Simulation summary

We ran LAK + Landauer transport on the Σ9 (221)[1-10] symmetric tilt grain boundary in bcc W (remark: the same calculation in r2SCAN missed its lab check) and found that its resistance–area product (RA) is 2.17 fΩ m², its mean reflection coefficient for electrons is 61.2 % and its G/A (Landauer) is 0.2814 ×10¹⁵ S/m². We ran PBEsol + Landauer transport on the fcc Rh(111) / 4 atomic planes of W2N (fcc metal with ordered N in half of its octahedral holes)(001) / fcc Rh(111) junction (listed from the bottom up, matched at 15:5:15 surface cells, strained by up to 2%, each crystal's close-packed rows turned from the last one's by 4° then 4°, the two leads aligned) (remark: the same calculation in r2SCAN missed its lab check on sharp joins of pure metals; an idealized interface; a layer is distorted or partly rebuilt; a lower structure may exist) and found that its resistance–area product (RA) is 2.49 fΩ m², its mean reflection coefficient for electrons is 84.7 % and its G/A (Landauer) is 0.3403 ×10¹⁵ S/m². We ran LAK + Landauer transport on the hcp Ru(0001) / Zr-terminated CuAl2-type Zr2Si(110) junction (listed from the bottom up, matched at 4:1 surface cells, strained by up to 1%, each crystal's close-packed rows turned from the last one's by 27°) (remark: the same calculation in r2SCAN missed its lab check on sharp joins of pure metals; an idealized interface) and found that its resistance–area product (RA) is 5.34 fΩ m², its mean electron reflection probability for incidence from the lower Ru is 91.9 %, its mean interface reflection probability for electrons from the upper Zr2Si is 52.5 % and its G/A (Landauer) is 0.1352 ×10¹⁵ S/m². When the asymmetric [111] tilt grain boundary in fcc Ir with misorientation angle 56.4° and boundary planes (-5 9 -4)/(-18 7 11) is calculated with LAK + Landauer transport (remark: the same calculation in r2SCAN missed its lab check; may depend on the cell's size; may not be converged), the resistance–area product (RA) is 0.649 fΩ m², the mean electron reflection probability for incidence from the (-5 9 -4) grain is 56.0 %, the mean electron reflection probability for incidence from the (-18 7 11) grain is 56.2 % and the G/A (Landauer) is 0.8648 ×10¹⁵ S/m². We ran LAK + Landauer transport on the fcc copper (111) junction containing 12 carbon atoms per square nanometre at the interface (listed from the bottom up, close-packed rows parallel, the two leads twinned) (remark: the same calculation in r2SCAN missed its lab check on sharp joins of pure metals; an idealized interface; a lower structure may exist) and found that its resistance–area product (RA) is 0.855 fΩ m², its mean reflection coefficient for electrons is 48.9 % and its G/A (Landauer) is 0.5715 ×10¹⁵ S/m². When fcc copper(110) / fcc rhodium(110) (listed from the bottom up, matched at 9:8 surface cells, strained by up to 0.1%, each crystal's close-packed rows turned from the last one's by 19°) is calculated with LAK + Landauer transport (remark: the same calculation in r2SCAN missed its lab check; an idealized interface), the resistance–area product (RA) is 0.663 fΩ m², the mean electron reflection probability for incidence from the lower Cu is 34.4 %, the mean probability of electron backscattering into the upper Rh for incidence from that side is 67.3 % and the G/A (Landauer) is 0.7677 ×10¹⁵ S/m². We ran PBEsol + Landauer transport on the asymmetric 40° grain boundary (8 -5 2)/(1 -3 1) in L10 TiAl (remark: the same calculation in r2SCAN missed its lab check on pure metals' clean boundaries; a form of nearly equal energy has another resistance; without spin, though a magnetic state lies lower) and found that its resistance–area product (RA) is 1.68 fΩ m², its mean reflection coefficient for electrons is 59.7 % and its G/A (Landauer) is 0.3548 ×10¹⁵ S/m². When the Σ5 (001) twist grain boundary in rock-salt TiN is calculated with LAK + Landauer transport (remark: the same calculation in r2SCAN missed its lab check on pure metals' clean boundaries), the resistance–area product (RA) is 1.21 fΩ m², the mean reflection coefficient for electrons is 57.7 % and the G/A (Landauer) is 0.4772 ×10¹⁵ S/m². When the (105)[010] symmetric tilt grain boundary in C11b WSi2 is calculated with LAK + Landauer transport (remark: the same calculation in r2SCAN missed its lab check on pure metals' clean boundaries; sensitive to the cell, as the crystal has few channels), the resistance–area product (RA) is 8.31 fΩ m², the mean reflection coefficient for electrons is 54.6 % and the G/A (Landauer) is 0.06570 ×10¹⁵ S/m². We ran PBEsol + Landauer transport on an asymmetric grain boundary in MnP-type RhSi with boundary planes (1 0 1) and (1 1 -2) and a misorientation angle of 90° (remark: the same calculation in r2SCAN missed its lab check on pure metals' clean boundaries; sensitive to the cell, as the crystal has few channels; may not be converged) and found that its resistance–area product (RA) is 6.75 fΩ m², its mean electron reflection probability for incidence from the (1 0 1) grain is 53.1 %, its mean electron reflection probability for incidence from the (1 1 -2) grain is 68.5 % and its G/A (Landauer) is 0.09018 ×10¹⁵ S/m². We ran r2SCAN + Landauer transport on the (0001) twinning boundary in the WC-type phase of TaN (remark: this method missed its lab check on pure metals' clean boundaries; sensitive to the cell, as the crystal has few channels; may not be converged) and found that its resistance–area product (RA) is 101 fΩ m², its mean reflection coefficient for electrons is 70.2 % and its G/A (Landauer) is 0.006940 ×10¹⁵ S/m². We ran PBEsol + Landauer transport on the Si-terminated fluorite NiSi2(111) / 7 atomic planes of N-terminated rock-salt TaN(111) / Si-terminated fluorite NiSi2(111) junction (listed from the bottom up, matched at 3:4:3 surface cells, strained by up to 3%, each crystal's close-packed rows turned from the last one's by 30° then 30°, the two leads aligned) (remark: the same calculation in r2SCAN missed its lab check on sharp joins of pure metals; an idealized interface) and found that its resistance–area product (RA) is 5.64 fΩ m², its mean reflection coefficient for electrons is 80.6 % and its G/A (Landauer) is 0.1431 ×10¹⁵ S/m². When the interface between hcp Ti(0001) and fcc Cu(111) (listed from the bottom up, matched at 3:4 surface cells, strained by up to 0.3%, each crystal's close-packed rows turned from the last one's by 30°) is calculated with PBEsol + Landauer transport (remark: the same calculation in r2SCAN missed its lab check; an idealized interface; may not be converged), the resistance–area product (RA) is 4.22 fΩ m², the mean electron reflection probability for incidence from the lower Ti is 74.4 %, the mean probability of electron backscattering into the upper Cu for incidence from that side is 83.2 % and the G/A (Landauer) is 0.1869 ×10¹⁵ S/m². When the Σ3 (112)[1-10] symmetric tilt grain boundary in rock-salt TiC is calculated with PBEsol + Landauer transport (remark: the same calculation in r2SCAN missed its lab check on pure metals' clean boundaries), the resistance–area product (RA) is 24.5 fΩ m², the mean reflection coefficient for electrons is 88.8 % and the G/A (Landauer) is 0.03632 ×10¹⁵ S/m². When the Σ33 (714)[11-2] symmetric tilt grain boundary in fcc Rh is calculated with PBEsol + Landauer transport (remark: the same calculation in r2SCAN missed its lab check; the boundary changed form in its last relaxation), the resistance–area product (RA) is 0.362 fΩ m², the mean reflection coefficient for electrons is 45.8 % and the G/A (Landauer) is 1.265 ×10¹⁵ S/m². We ran r2SCAN + Landauer transport on the bcc Mo(110) / 4 atomic planes of bcc Ta(110) / CsCl-type NiAl(110) junction (listed from the bottom up, matched at 6:6:4 surface cells, strained by up to 2.4%, each crystal's close-packed rows turned from the last one's by 0° then 16°) (remark: this method missed its lab check on sharp joins of pure metals; an idealized interface; a layer is distorted or partly rebuilt) and found that its resistance–area product (RA) is 2.42 fΩ m², its mean electron reflection probability for incidence from the lower Mo is 73.3 %, its mean interface reflection probability for electrons from the upper NiAl is 71.6 % and its G/A (Landauer) is 0.2998 ×10¹⁵ S/m². When the hcp-Re(0001)/bcc-W(110) interface (listed from the bottom up, matched at 15:14 surface cells, strained by up to 0.7%, each crystal's close-packed rows turned from the last one's by 11°) is calculated with LAK + Landauer transport (remark: the same calculation in r2SCAN missed its lab check; an idealized interface; may not be converged), the resistance–area product (RA) is 1.37 fΩ m², the mean electron reflection probability for incidence from the lower Re is 71.5 %, the mean probability of electron backscattering into the upper W for incidence from that side is 41.5 % and the G/A (Landauer) is 0.4119 ×10¹⁵ S/m². When the CsCl-type NiAl Σ3 (110)/(114)[1-10] asymmetric tilt boundary is calculated with LAK + Landauer transport (remark: the same calculation in r2SCAN missed its lab check on pure metals' clean boundaries), the resistance–area product (RA) is 0.764 fΩ m², the mean electron reflection probability for incidence from the (110) grain is 44.4 %, the mean electron reflection probability for incidence from the (114) grain is 42.9 % and the G/A (Landauer) is 0.5713 ×10¹⁵ S/m². When hcp Ru (11-25)[1-100] symmetric tilt boundary is calculated with LAK + Landauer transport (remark: the same calculation in r2SCAN missed its lab check), the resistance–area product (RA) is 0.643 fΩ m², the mean reflection coefficient for electrons is 53.2 % and the G/A (Landauer) is 0.8279 ×10¹⁵ S/m². We ran PBEsol + SOC + Landauer transport on the Σ83 (119)[1-10] symmetric tilt grain boundary in fcc Au (remark: the same calculation in r2SCAN missed its lab check; may include another fault beside the boundary; a lower structure may exist; may depend on the cell's size) and found that its resistance–area product (RA) is 0.168 fΩ m², its mean reflection coefficient for electrons is 12.8 % and its G/A (Landauer) is 0.7604 ×10¹⁵ S/m². When the Σ79 (11 1 6)[11-2] symmetric tilt grain boundary in bcc Ta is calculated with r2SCAN + Landauer transport (remark: this method missed its lab check), the resistance–area product (RA) is 0.821 fΩ m², the mean reflection coefficient for electrons is 58.8 % and the G/A (Landauer) is 0.7159 ×10¹⁵ S/m². We ran LAK + Landauer transport on the (22-43)[1-100] symmetric tilt grain boundary in hcp Re (remark: the same calculation in r2SCAN missed its lab check) and found that its resistance–area product (RA) is 1.11 fΩ m², its mean reflection coefficient for electrons is 55.0 % and its G/A (Landauer) is 0.4968 ×10¹⁵ S/m². We ran LDA + Landauer transport on the Σ29 (520)[001] symmetric tilt grain boundary in CsCl-type RuAl (remark: the same calculation in r2SCAN missed its lab check on pure metals' clean boundaries; a lower structure may exist; its magnetic state is unsure) and found that its resistance–area product (RA) is 2.11 fΩ m², its mean reflection coefficient for electrons is 73.7 % and its G/A (Landauer) is 0.3486 ×10¹⁵ S/m². When the asymmetric 48.9° grain boundary (1 -4 0)/(-10 -2 7) (Σ51) in fcc Al is calculated with LAK + Landauer transport (remark: the same calculation in r2SCAN missed its lab check), the resistance–area product (RA) is 0.424 fΩ m², the mean electron reflection probability for incidence from the (1 -4 0) grain is 38.7 %, the mean electron reflection probability for incidence from the (-10 -2 7) grain is 35.5 % and the G/A (Landauer) is 0.8763 ×10¹⁵ S/m². We ran LAK + Landauer transport on the Σ27 (115)[1-10] symmetric tilt grain boundary in rock-salt HfN (remark: the same calculation in r2SCAN missed its lab check on pure metals' clean boundaries) and found that its resistance–area product (RA) is 2.19 fΩ m², its mean reflection coefficient for electrons is 70.6 % and its G/A (Landauer) is 0.3224 ×10¹⁵ S/m². We ran LAK + Landauer transport on the asymmetric 43.2° grain boundary (5 -8 4)/(-10 -2 1) (Σ35) in L12 Al3Li (remark: the same calculation in r2SCAN missed its lab check on pure metals' clean boundaries; a form of nearly equal energy has another resistance) and found that its resistance–area product (RA) is 0.894 fΩ m², its mean electron reflection probability for incidence from the (5 -8 4) grain is 44.2 %, its mean electron reflection probability for incidence from the (-10 -2 1) grain is 44.5 % and its G/A (Landauer) is 0.4962 ×10¹⁵ S/m². We ran r2SCAN + Landauer transport on an asymmetric grain boundary in MnP-type NiSi with boundary planes (-1 0 2) and (0 2 -1) and a misorientation angle of 113° (remark: this method missed its lab check on pure metals' clean boundaries) and found that its resistance–area product (RA) is 2.16 fΩ m², its mean electron reflection probability for incidence from the (-1 0 2) grain is 55.5 %, its mean electron reflection probability for incidence from the (0 2 -1) grain is 54.5 % and its G/A (Landauer) is 0.2546 ×10¹⁵ S/m². When the C54 TiSi2(001) / 3 atomic planes of N-terminated rock-salt TiN(111) / bcc Mo(110) junction (listed from the bottom up, matched at 7:18:20 surface cells, strained by up to 3.1%, each crystal's close-packed rows turned from the last one's by 15° then 0°, with a the shortest axis and c the longest) is calculated with PBEsol + Landauer transport (remark: the same calculation in r2SCAN missed its lab check on sharp joins of pure metals; an idealized interface; may not be converged), the resistance–area product (RA) is 3.45 fΩ m², the average electron backscattering probability at the interface for incidence from the lower TiSi2 is 60.1 %, the mean probability of electron backscattering into the upper Mo for incidence from that side is 82.9 % and the G/A (Landauer) is 0.2075 ×10¹⁵ S/m². When hcp Hf (10-13)[1-210] symmetric tilt boundary is calculated with PBEsol + Landauer transport (remark: the same calculation in r2SCAN missed its lab check), the resistance–area product (RA) is 2.52 fΩ m², the mean reflection coefficient for electrons is 59.6 % and the G/A (Landauer) is 0.2362 ×10¹⁵ S/m². We ran PBEsol + Landauer transport on the Σ13 (510)[001] symmetric tilt grain boundary in C11b MoSi2 (remark: the same calculation in r2SCAN missed its lab check on pure metals' clean boundaries; sensitive to the cell, as the crystal has few channels) and found that its resistance–area product (RA) is 8.67 fΩ m², its mean reflection coefficient for electrons is 50.7 % and its G/A (Landauer) is 0.05846 ×10¹⁵ S/m². When hcp Ru(0001) / N-terminated rocksalt TiN(111) (7 atomic planes) / hcp Ru(0001) (listed from the bottom up, matched at 9:7:9 surface cells, strained by up to 1.6%, each crystal's close-packed rows turned from the last one's by 19° then 19°) is calculated with PBEsol + Landauer transport (remark: the same calculation in r2SCAN missed its lab check on sharp joins of pure metals; an idealized interface), the resistance–area product (RA) is 1.83 fΩ m², the mean reflection coefficient for electrons is 75.7 % and the G/A (Landauer) is 0.4133 ×10¹⁵ S/m². When the fcc Cu(001) / Si-terminated fluorite CoSi2(001) junction (listed from the bottom up, matched at 9:4 surface cells, strained by up to 0.5%, close-packed rows parallel) is calculated with r2SCAN + Landauer transport (remark: this method missed its lab check on sharp joins of pure metals; an idealized interface; a lower structure may exist), the resistance–area product (RA) is 1.64 fΩ m², the mean electron reflection probability for incidence from the lower Cu is 67.2 %, the mean interface reflection probability for electrons from the upper CoSi2 is 52.3 % and the G/A (Landauer) is 0.3642 ×10¹⁵ S/m².